DFT results

- BaCu2S2 [I4/mmm], temperature: 300: self-consistent phonons (a learned potential corrected by r2SCAN+rVV10, on DFT's structure as the potential relaxed it when warm) lowest static phonon frequency in the supercell at room temperature (SCPH, r2SCAN-corrected potential) 29 cm-1, static ω of the softest cell-doubling phonon (T = 300 K, SCPH, r²SCAN-corrected ML potential) 49 cm-1, static ω(Γ) of the lowest optical branch at room temperature (SCPH, ML potential corrected to r2SCAN) 73 cm-1, static frequency of the lowest zone-center optical phonon, if polar, at room temperature (SCPH, r2SCAN-corrected potential) 73 cm-1, lattice anharmonicity σ for thermal plus zero-point displacements at room temperature by SCPH with an r2SCAN-corrected machine-learning force field 0.40, SCPH lattice vibrational free energy at room temperature (r2SCAN-corrected machine-learned force field) -35.9 meV/atom